With r2SCAN+rVV10, we obtain for HfCl4 adsorbed on a full inhibitor layer of ethanol (bound by EtOH + OH* → C2H5O* + H2O; 5.4 per nm²) on OH-terminated amorphous Al₂O₃ (7.2 OH nm⁻²) (cell footprint 1.11 nm²) (remark: one patch of a glass that a learned potential made; the slab has a lower form) a closest approach of the molecule's Cl to any surface H atom of 2.24 Å, a shortest Hf–C distance between the molecule and an inhibitor (Hf in the molecule, C in the inhibitor) of 2.75 Å, a shortest Hf–O distance between the molecule and an inhibitor (Hf in the molecule, O in the inhibitor) of 2.14 Å, a vertical position of the precursor's Hf atom relative to the topmost non-hydrogen atom of the unperturbed layer, positive above of -0.9 Å and a net Bader charge of the adsorbed molecule of -0.09 e.